crystal & space group & case & theory & isotropic surface stress f (tensile positive) [N/m] \\
\hline
NaUO5B (101) surface & Pbcm, #57 & outermost layer 2 O (out of NaO3), subsurface O (out of OB), B (out of OB), NaO (out of NaO3) and U & r²SCAN & 0.2 \\
barium lanthanum oxide (BaLaO) & P4/nmm, #129 & (100)-oriented surface, outermost layer BaLaO, subsurface BaLaO & r2SCAN+rVV10 & 0.0 \\
CaCN2 & R-3m & (01-12) surface, ending in N over CaC & r²SCAN & -0.3 \\
cadmium tin arsenide (Cd2SnAs4) & Pnma, #62 & (001)-oriented surface, outermost layer 2 As, subsurface 2 Cd & r2SCAN+rVV10 & 0.4 \\
lead sulfide (Pb6S5) & C2/m, #12 & (10-1)-oriented surface, outermost layer Pb6S5, subsurface Pb6S5 & r2SCAN+rVV10 & -0.2 \\
Sr2PtIn2 & C2/m & (100) surface, ending in In over Sr and In & r²SCAN & -0.1 \\
La-Co-Sn compound La4Co2Sn5 & C2/m, #12 & (001)-oriented surface, outermost layer Sn, subsurface 2 La & r²SCAN & 0.3 \\
scandium rhodium gallium boride (Sc2Rh5GaB2) & P4/mbm, #127 & (110)-oriented surface, outermost layer half a layer of Ga, subsurface ScRh2 & r²SCAN & 1.9 \\
CaAl2Si2-type Cd2BaAs2 (10-12) surface & - & outermost layer As, subsurface Cd & r2SCAN+rVV10 & 0.1 \\
strontium cadmium arsenide (SrCd2As2) & P-3m1, #164 & (10-12)-oriented surface, outermost layer half a layer of Sr, subsurface Cd & r2SCAN+rVV10 & 0.2 \\
MoCo2B4 & Immm & (011) surface, ending in half a plane of Mo over Co & r²SCAN & 1.3 \\
strontium silver bismuth fluoride (SrAg2BiF8) & P-1, #2 & (-122)-oriented surface, outermost layer SrAg2BiF8, subsurface SrAg2BiF8 & r²SCAN & 0.3 \\
6H-SiC & P63mc & (10-10) surface, ending in half a plane of SiC over SiC & r²SCAN & -0.6 \\
Sc4Se3S2 (001) surface & C2/m, #12 & outermost layer S, subsurface Sc & r²SCAN & 0.3 \\
scandium telluride (ScTe) & P6_3/mmc, #194 & (10-11)-oriented surface, outermost layer half a layer of Te, subsurface Te and Sc & r²SCAN & 1.1 \\
CoAsS (010) surface & Pmn2_1, #31 & outermost layer S, subsurface Co & r²SCAN & 1.0 \\